Calculated properties

formula & case & functional & remark & Ec,int from the path's maximum slope, forward direction [MV/cm] & ideal coercive field from the steepest point of the switching energy profile, backward [MV/cm] \\
\hline
Zn-substituted polar orthorhombic Hf0.5Zr0.5O2 with Zn on 6.25% of cation sites and 3.12% of the O sites vacant to compensate it & stress-free, one quasi-random Hf15Zr15Zn2O62 cell, uniform polarization reversal with oxygen crossing the cation planes, through Pbcm & DFT-PBEsol & the same calculation in r2SCAN+rVV10 missed its lab check; real films switch at far lower fields & 21.0 & 14.3 \\